Calculated properties

With r2SCAN meta-GGA, we obtain for clinopyroxene magnesium metagermanate (evaluated at temperature T = 600 K) a cubic force at classical thermal amplitudes (% of harmonic) of 21, a four-phonon scattering as a percentage of all scattering of heat-carrying phonons of 7 and a percentage of κ<sub>lat</sub> carried by phonon coherences of 12.